Calculated properties

CsZn4As3 (P4/mmm) was studied in DFT (r2SCAN), where its formation energy equals -0.40 eV per atom.